DFT results

r²SCAN gives a neutral O vacancy (site 2 of 4) in ZnSnO3 in Pnc2 (40-atom cell) a mean radial shift ⟨Δr⟩ of the defect's first neighbours (negative if inward) of 0.005 Å and a max. displacement of host atoms of 0.219 Å.

r2SCAN+D3(BJ) predicts that a neutral sulfur antisite on the platinum site (S_Pt) in Pt1 S1 Se3 Zr1 in Pm (24-atom cell) has a mean radial shift ⟨Δr⟩ of the defect's first neighbours (negative if inward) of 0.059 Å and a max. displacement of host atoms of 0.110 Å.

r²SCAN gives a neutral Zn-on-Te antisite (site 6 of 7) in HgZn6Te7 in P1 (28-atom cell) a mean radial shift ⟨Δr⟩ of the defect's first neighbours (negative if inward) of -0.221 Å and a max. displacement of host atoms of 1.302 Å.

r²SCAN predicts that a neutral Ta vacancy (8-fold site) in Ta3W4 in I4/mmm (35-atom cell) has a mean radial shift ⟨Δr⟩ of the defect's first neighbours (negative if inward) of -0.043 Å and a max. displacement of host atoms of 0.044 Å.

r²SCAN predicts that a neutral Al vacancy (site 1 of 3) in GaAl7As4Sb4 in R3 (32-atom cell) has a mean radial shift ⟨Δr⟩ of the defect's first neighbours (negative if inward) of -0.160 Å and a max. displacement of host atoms of 0.451 Å.

r²SCAN predicts that a neutral Sn vacancy (site 2 of 3) in Ca2CoSn8 in P4/mmm (33-atom cell) has a mean radial shift ⟨Δr⟩ of the defect's first neighbours (negative if inward) of -0.058 Å and a max. displacement of host atoms of 0.174 Å.

r2SCAN+rVV10 gives a neutral Pb-on-Br antisite in Pb2GeBr6 in P-31m (27-atom cell) a mean radial shift ⟨Δr⟩ of the defect's first neighbours (negative if inward) of -0.158 Å and a max. displacement of host atoms of 0.398 Å.

r²SCAN predicts that a neutral phosphorus antisite on the nitrogen site (P_N) in Al1 Ga1 N1 P1 in P3m1 (36-atom cell) has a mean radial shift ⟨Δr⟩ of the defect's first neighbours (negative if inward) of 0.279 Å and a max. displacement of host atoms of 0.327 Å.

r²SCAN predicts that the neutral antimony vacancy (V_Sb) in La2 Sb1 in P4/nmm (24-atom cell) has a mean radial shift ⟨Δr⟩ of the defect's first neighbours (negative if inward) of 0.022 Å and a max. displacement of host atoms of 0.077 Å.

r²SCAN predicts that the neutral aluminum vacancy (V_Al) in Al1 In2 N4 Sc1 in P3m1 (32-atom cell) has a mean radial shift ⟨Δr⟩ of the defect's first neighbours (negative if inward) of 0.328 Å and a max. displacement of host atoms of 0.362 Å.

r²SCAN gives a neutral chromium antisite on the tellurium site (Cr_Te) (site 1 of 2) in Cr1 Cs1 Te2 in R3m (28-atom cell) a mean radial shift ⟨Δr⟩ of the defect's first neighbours (negative if inward) of 0.417 Å and a max. displacement of host atoms of 0.426 Å.

r²SCAN predicts that neutral antisite I on the Pd sublattice in Cs2PdI2Br4 in No. 139 (36-atom host supercell) has a mean radial shift ⟨Δr⟩ of the defect's first neighbours (negative if inward) of 0.255 Å and a max. displacement of host atoms of 0.255 Å.

r²SCAN gives the neutral iron vacancy (V_Fe) (next to 1 Co and 5 Fe) in Al1 Co1 Fe7 Nb3 in P3m1 (36-atom cell) (remark: not the ground state) a mean radial shift ⟨Δr⟩ of the defect's first neighbours (negative if inward) of -0.102 Å and a max. displacement of host atoms of 0.168 Å.

r²SCAN gives a neutral scandium antisite on the zinc site (Sc_Zn) in Ni1 Rh1 Sc1 Zn1 in F-43m (32-atom cell) a mean radial shift ⟨Δr⟩ of the defect's first neighbours (negative if inward) of 0.005 Å and a max. displacement of host atoms of 0.068 Å.

r²SCAN predicts that a neutral Co-on-Nb antisite in NbW2Mo3Co7 in R3m (52-atom cell) has a mean radial shift ⟨Δr⟩ of the defect's first neighbours (negative if inward) of -0.054 Å and a max. displacement of host atoms of 0.105 Å.

r²SCAN gives the neutral selenium vacancy (V_Se) (4-fold site) in K2 Se5 in C2/m (28-atom cell) a mean radial shift ⟨Δr⟩ of the defect's first neighbours (negative if inward) of 0.247 Å and a max. displacement of host atoms of 1.550 Å.

HSE06 gives the neutral oxygen vacancy (V_O) (next to 1 Hf and 2 Sn) in Ge1 Hf1 O8 Sn2 in P-4m2 (24-atom cell) a mean radial shift ⟨Δr⟩ of the defect's first neighbours (negative if inward) of 0.037 Å and a max. displacement of host atoms of 0.447 Å.

r²SCAN predicts that the neutral barium vacancy (V_Ba) in Al1 Ba1 Zn2 in R3m (32-atom cell) has a mean radial shift ⟨Δr⟩ of the defect's first neighbours (negative if inward) of -0.018 Å and a max. displacement of host atoms of 1.128 Å.

r²SCAN predicts that the neutral sulfur vacancy (V_S) (site 5 of 6) in Cd5 S6 Te2 Zn3 in R3m (48-atom cell) has a mean radial shift ⟨Δr⟩ of the defect's first neighbours (negative if inward) of -0.443 Å and a max. displacement of host atoms of 0.800 Å.

r²SCAN predicts that the neutral magnesium vacancy (V_Mg) in Mg3 Zr1 in P6_3/mmc (24-atom cell) has a mean radial shift ⟨Δr⟩ of the defect's first neighbours (negative if inward) of -0.013 Å and a max. displacement of host atoms of 0.053 Å.

r²SCAN predicts that the neutral nickel vacancy (V_Ni) in Al4 Ni1 Y1 in P2_1/m (24-atom cell) has a mean radial shift ⟨Δr⟩ of the defect's first neighbours (negative if inward) of -0.055 Å and a max. displacement of host atoms of 0.296 Å.

r2SCAN+D3(BJ) gives a neutral Hf vacancy (site 1 of 2) in Hf3Ti2Se10 in P-3m1 (45-atom cell) a mean radial shift ⟨Δr⟩ of the defect's first neighbours (negative if inward) of -0.058 Å and a max. displacement of host atoms of 0.139 Å.

r²SCAN predicts that the neutral yttrium vacancy (V_Y) (site 3 of 3) in C1 S5 Y5 in P-1 (33-atom cell) has a mean radial shift ⟨Δr⟩ of the defect's first neighbours (negative if inward) of 0.091 Å and a max. displacement of host atoms of 0.276 Å.

r²SCAN predicts that the neutral molybdenum vacancy (V_Mo) in Mo1 N6 Ta2 W3 in P3m1 (48-atom cell) has a mean radial shift ⟨Δr⟩ of the defect's first neighbours (negative if inward) of 0.067 Å and a max. displacement of host atoms of 0.283 Å.